Computed values

[CCSD(T)//ωB97X-D3(BJ)] reaction SiCl(OSiH3)(g) + e⁻ → Si(OSiH3)(g) + Cl⁻(g) (remark: not checked against measurements): thermodynamic energy threshold E_thr at 0 K = 1.11 eV
[HSE06 ΔSCF] Al2O3 on 4H-SiC(0001), C atom (bonded to 3 Si at 1.86 to 1.88 Å and 1 Al at 2.12 Å; 2.9 Å from the defect's centre; 0.8 Å into the 4H-SiC from the interface at the C face (000-1) of 4H-SiC) at a C dangling bond (backed by three Si) (charge -1; 0.9 Å into the 4H-SiC from the interface at the C face (000-1) of 4H-SiC) in a stack (remark: atoms' shifts narrowly missed their lab check; one small model of the interface): C 1s binding energy minus its average over interior sites of the 4H-SiC without the defect = -0.72 eV